Calculated properties

Mg2 Pb1 (Fm-3m) (-1% [110] uniaxial strain) was studied in PET-OMat-S (machine-learned potential), where its ΔE vs. the undeformed cell equals 0.412 meV/atom and its uniaxial stress (+ tensile, − compressive) equals -0.495 GPa.